Computed values

Q: What does GGA-PBE give for orthorhombic CaNb2O6Ta in #38?
A: The electronic density of states near the Fermi level (within about 0.2 eV) is 0.278 states/eV per atom.

Task: estimate the GGA-PBE result for tetragonal AlAs2Ga2P in #119 (ε_biax = +2% in the (001) plane).
Answer: cell length a 4.085 Å, unit cell dimension c 16.67 Å, ρ_calc 4.145 g/cm³, mean nearest-neighbour distance 2.459 Å, shortest P–X distance (X in the first shell) 2.433 Å and longest P–X distance (X = first-shell neighbor) 2.433 Å

Task: estimate the GGA-PBEsol result for Si3GeSn2 in I-4m2 (at 3 GPa).
Answer: cell length a 4.078 Å, unit cell dimension c 17.33 Å, ρ_calc 4.543 g/cm³ and mean nearest-neighbour distance 2.480 Å

Q: What does GGA-PBE give for trigonal Co2NiSn6 in #164?
A: The ρ_calc is 8.112 g/cm³, the mean nearest-neighbour distance is 2.674 Å, the cell length a is 4.423 Å, the unit cell dimension c is 10.74 Å and the mean distance between the Sn site and its first-shell neighbors is 2.839 Å.